Simulation summary

O* on +2%-strained Ni_ML/Co/Ni(111); HSE06 (our DFT code); O adsorption energy at 1/4 ML -2.31 eV; change in work function at 1/4 ML 1.46 eV
O/Ru(0001) at -3% strain; r2SCAN (our DFT code, four layers); O adsorption energy at 1/4 ML -2.81 eV
O* on -2.5%-strained Ni_ML/Cu/Ni(111); the mean of r2SCAN and BEEF-vdW (remark: a layer is far from its own lattice); O adsorption energy at 1/4 ML -2.39 eV; O adsorption energy from 1/4 to 1/2 ML -1.08 eV; O adsorption energy from 1/2 to 1 ML 0.58 eV; energy of swapping the top two layers under oxygen 0.39 eV/atom
O-covered Sc monolayer on Sc/Zr(0001); the mean of r2SCAN and BEEF-vdW; O adsorption energy at 1/4 ML -6.39 eV; O adsorption energy from 1/4 to 1/2 ML -6.37 eV; energy of swapping the top two layers under oxygen 0.00 eV/atom
oxygen chemisorbed on a one-atom-thick technetium overlayer on the (111) face of palladium at +2 percent strain; RPA (VASP, k points: 12); O adsorption energy at 1/4 ML -3.85 eV
O/Ir(111) adsorption system; the mean of r2SCAN and BEEF-vdW; O adsorption energy at 1/4 ML -1.59 eV; O adsorption energy from 1/4 to 1/2 ML -1.30 eV; O adsorption energy from 1/2 to 1 ML -0.33 eV; change in work function at 1/4 ML 0.24 eV; upright O vibration at 1/4 ML 487 cm⁻¹; energy of swapping the top two layers under oxygen 0.00 eV/atom